Simulation summary

formula & symmetry & system & functional & remark & result \\
\hline
reconstructed α-cristobalite SiO₂(101) with NH₂, after adsorbing 3.7 HF per nm² & - & removal of one surface atom as H2O(g), 1.63 nm² surface cell & HSE06//r2SCAN+rVV10 & not checked against measurements; an upper bound; the surface is metastable, as it has a lower form & removal energy at the easiest site found, with any ligands taken from the surface 1.48 eV \\
loss of one Cl atom from adsorbed AlH(CH₃)₂Cl to the surface, forming AlH(CH₃)₂* and Cl*, on Al-terminated NiAl(100) & - & - & harmonic transition-state theory on optB88-vdW//rev-vdW-DF2 & the same calculation in rev-vdW-DF2 missed its lab check on barriers & log10 of the reverse rate coefficient in s⁻¹ per surface site at 300 °C, for unit coverages of the reacting species 8.5 \\
interstitial oxygen near the interface between amorphous HfO₂ and the underlying amorphous In₂O₃ & - & layer: amorphous HfO₂, distance from interface 2: 3.0 Å, bonded atoms: 3 Hf + 1 O (charge 0), 3 Hf (charge -2) & HSE06 hybrid DFT & one site in one model; a metastable level; this method missed its lab check & (-1/-2) charge transition level above the VBM of amorphous In₂O₃ 1.37 eV; (-1/-2) charge transition level below the CBM of amorphous In₂O₃ 0.67 eV; (-1/-2) charge transition level above the VBM of amorphous HfO₂ 1.39 eV; (-1/-2) charge transition level below the CBM of amorphous HfO₂ 4.17 eV \\
rutile GeO2 (P42/mnm) with Ta on 4.17% of the Ge sites (1.5×10²¹ cm⁻³) & - & periodic array of neutral dopants, at the undoped r2SCAN lattice, no spin-orbit coupling & HSE06 on r2SCAN geometries & not checked against measurements & total magnetic moment per dopant 1 μB; magnetic moment of the tantalum atom 0.72 μB; magnetic moment on the atoms neighboring Ta -0.06 μB \\
amorphous InGaZnO₄ surface with OH at an areal density of 6.9 nm⁻² & - & C atom (in C12H29N3Ta; bonded to 2 H, N and C; one of 4 alike) of the adsorbed product of the step O-H* + Ta(NtBu)(NEt2)3 → O-Ta(NtBu)(NEt2)2* + HNEt2, 0.86 nm⁻² coverage & r2SCAN ΔSCF on r2SCAN+rVV10 geometries & its lab check passed, but had no case like this; one small patch, and a learned potential made the glass; the surface is metastable, as it has a lower form; the product may have lower forms & binding energy Eb of the carbon 1s level with respect to the vacuum level of the surface without adsorbates (calibrated to one measured line) 290.25 eV \\
gaseous MnEt(CO)5 & - & name: pentacarbonyl(ethyl)manganese & B2GP-PLYP-D3(BJ)//ωB97X-D3(BJ) & not checked against measurements & adiabatic electron affinity Eea 0.78 eV; vertical detachment energy of the anion 2.21 eV \\
freestanding (111)-oriented HfO₂ thin film 8 cation layers thick, cut from the ferroelectric orthorhombic Pca2_1 phase & - & c as the polar axis, 4 O removed from each side per 45 Å² cell, 2 F added for every O removed & PBEsol on r2SCAN+rVV10 geometries & not checked against measurements; includes the effect of the field from its faces' net charge & slab excess energy over the bulk crystal and isolated HF and H₂O at 0 K, divided by the combined area of both faces -0.764 J/m^2; E_form referenced to monoclinic P21/c bulk and free molecular HF and H₂O at 0 K -73.8 meV per cation \\
cubic Ru & Fm3̄m, no. 225 & [111] compression with full transverse and shear relaxation & r2SCAN meta-GGA & past the first instability in r2SCAN & true compressive stress at 6% compression 44.0 GPa; true compressive stress at 8% compression 60.1 GPa; true compressive stress at 10% compression 75.8 GPa; true compressive stress at 12% compression 89.5 GPa; true compressive stress at 14% compression 97.7 GPa; true compressive stress at 15% compression 97.6 GPa \\